Computed values

Formula  Space group  Case  Theory  Result
InGa2PSb2  Imm2  +2.4% uniaxial strain along [100]  DFT (PBEsol)  longest In bond length in the first coordination shell 2.782 Å; mean transverse strain ε_trans -0.618 %
In2Ga3AlN6  Pm  +1.5% biaxial strain in the (001) plane  DFT (PBE)  longest In bond length in the first coordination shell 2.194 Å; ε_zz (z normal to the (001) plane) -0.684 %